First-principles data

dielectric-dependent r2SCAN hybrid on r2SCAN geometries run on cubic silicon [No. 227], Al substituting for Si at the 90° Shockley partial, Burgers vector 1/6⟨112⟩, line along ⟨110⟩, glide plane (111), core structure: glide set, with the double-period reconstruction, one defect per 15.4 Å of line (remark: the same calculation in r2SCAN missed its lab check) finished: binding energy to the dislocation in charge state -1 (positive = attractive) = 0.50 eV